Ti3Ir2Ge3 (P-62m) | DFT-r2SCAN | resistivity times mean free path along worst axis 27.1 ×10⁻¹⁶ Ω m² | spin polarisation of current -5 %
Ca6O5F (C2/m) | DFT-r2SCAN | wavelength (dip in reflectance) 560 nm | reflectance (dip in reflectance) 0.0 %
Y8C3O (R-3m) | r2SCAN+rVV10 | electrons outside the atoms per formula unit 2.21
Hf2ON2 (P1) | DFT-HSE06 | calculated least direct gap 3.17 eV | calculated band gap with spin-orbit coupling 3.02 eV | calculated least direct gap with spin-orbit coupling 3.17 eV
Ho3Ir2Ge3 (Cmcm) | DFT-r2SCAN | unscreened plasma energy of free electrons 3.07 eV | least unscreened plasma energy over polarisations 2.39 eV | lowest plasmon 16.87 eV | sunlight absorbed by an opaque piece 50 % | daylight through a 10 nm film 35 % | width of hyperbolic range 0.00 eV
Pb2Sb2O7 (Ima2) | DFT-r2SCAN | shear modulus 73.3 GPa | Young's modulus 185 GPa | Poisson ratio 0.26 | density 8.24 g/cm³ | hydrostatic bulk modulus 126 GPa | universal anisotropy index 0.19
Cs3NaAg2Bi2 (Pm) | r2SCAN+SOC | valence spin splitting 150 meV | valence spin splitting coefficient α 1.3 eV Å | conduction spin splitting 35 meV | conduction spin splitting coefficient α 0.84 eV Å
Fr2UCl6 (P-3m1) | r2SCAN+U | effective density of valence states at 300 K 3.8e+20 per cm³ | distance to the next valence band of its spin 0.06 eV | distance to the valence top of the other spin 1.56 eV